First-principles data

We ran r2SCAN meta-GGA on NaSr2IO6 (P2_1/c) and found that its electron mass (along b) is 0.60 m_e, its electron mass (at 19° from the normal to the ab plane) is 0.67 m_e and its electron mass (at 19° from a) is 0.71 m_e.
We ran HSE06 hybrid DFT on C2H4CdCl2N4 (P2_1/c) and found that its calculated band gap is 5.68 eV.